Calculated properties

When the PdAuCuSn2(11-20) surface [#156] (8.8 Å film) is calculated with r2SCAN, the DOS near E_F (about ±0.2 eV) is 0.363 states/eV per atom.
We ran r2SCAN on Sc2S [#194] and found that its DOS near E_F (about ±0.2 eV) is 1.611 states/eV per atom.